Simulation summary

Compound & Space group & System & Theory & Remark & Result \\
\hline
gaseous SeOF3 & - & name: trifluorooxoselenium & binary-encounter-Bethe (BEB) theory on G0W0 levels//ωB97X-D3(BJ) & not checked against measurements & energy of the electron-impact ionisation cross-section maximum 108 eV \\
Y atom dissolved interstitially in amorphous LaAlO$_3$ & - & Fermi level at the middle of the band gap & HSE06 on r²SCAN geometries & not checked against measurements; a learned potential made the glass & minimum-energy charge state q 3 e \\
hydroxylated (0001) surface of wurtzite ZnO with 5.6 bridging OH groups per nm² & - & band of the bend of OH bonded to three Zn (the higher in wavenumber of 2 such; one mode per cell) at the reacting site after the step O-H* + SiMe3(NMe2) → O-SiMe3* + HNMe2, lateral cell size 1.1 nm² & PBEsol & not checked against measurements; the slab has an unscreened polarization field; the product may have lower forms & IR intensity per cell with the field normal to the surface 0.2 km/mol \\
Co(CH$_2$CHCH$_2$)(CO)$_3$ adsorbed on the Si-precovered (14.1 nm⁻²), Co/Si-terminated (100) surface of CoSi & - & simulation cell of 1.56 nm² in the surface plane & rev-vdW-DF2 & this method missed its lab check on clean surfaces; the surface itself rearranges & adsorption energy E$_{ads}$ (negative = bound) -0.93 eV \\
BN & #216 & Be replacing B complexed with the H interstitial (Be$_\text{B}$–H$_\text{i}$), most stable configuration of each charge state & DD-r²SCAN & not checked against measurements & lowest principal value of the force dipole tensor at defect charge q = 0 (positive when it dilates the crystal) 7.8 eV; intermediate eigenvalue of the elastic dipole tensor in charge state 0 (positive for lattice expansion) 13.3 eV; elastic dipole tensor, max. principal value (q = 0, > 0 for expansion) 18.0 eV \\
monoclinic Ga$_2$O$_3$ & - & N replacing O complexed with Zn replacing Ga (N$_\text{O}$–Zn$_\text{Ga}$), charge +2, spin 1, on the Ga site with 4 O at a mean 1.84 Å and the O site with 3 Ga at a mean 1.91 Å, about C1 symmetry, nucleus: O with 2 Ga at 1.81 to 1.89 Å and 1 Zn at 1.86 Å, 2.96 Å from the atom with the most spin & HSE06 & the ground state is unsure & p-projected spin magnetization within the atom's PAW sphere 0.020 electrons \\
amorphous indium gallium zinc oxide with an atomic ratio of In:Ga:Zn = 2:1:2 & - & O atom (bonded to 3 In and 1 Zn; 3.19 Å from the defect) at an O vacancy (charge 0; the missing O was bonded to 2 In and 1 Zn; nearest metals In at 1.7 Å, In at 1.9 Å, Zn at 2.0 Å, Zn at 2.9 Å and Ga at 3.6 Å) & r2SCAN & such values missed their lab check; a learned potential made the glass & ¹⁷O quadrupolar coupling constant C_Q 2.03 MHz; electric field gradient asymmetry parameter 0.88 \\
interstitial O near the a-HfO$_2$/a-Al$_2$O$_3$ interface & - & 0.9 Å into the amorphous HfO2 from interface 1, bonded to 1 Hf + 1 O at charge +2, bonded to 2 Al + 1 Hf at charge -2 & HSE06 & one site in one model & total spin magnetic moment (q = +1) 1 μ_B; d$_{min}$ of the O atom (bond to O, q = +1) 1.299 Å; IAO partial charge on O (charge state +1) -0.15 e; largest atomic Hirshfeld spin population, on O, charge state +1 0.47 μ_B \\